Calculated properties

cubic Li₁₂SiH₁₆ (space group I4̄3m), face: (1 1 0) by r2SCAN meta-GGA → A({110})/A_total from the Wulff construction 0.0 %